First-principles data

According to r2SCAN, Y4ZrN5 (space group I4/m) has an average vibrational frequency of the yttrium atoms of 196 cm-1, an average vibrational frequency of the zirconium atoms of 176 cm-1 and an average vibrational frequency of the nitrogen atoms of 426 cm-1. According to r2SCAN+U, BaCo3(P2O7)2 (space group P21/c) has an average vibrational frequency of the barium atoms of 99 cm-1, an average vibrational frequency of the cobalt atoms of 192 cm-1, an average vibrational frequency of the phosphorus atoms of 640 cm-1 and an average vibrational frequency of the oxygen atoms of 520 cm-1.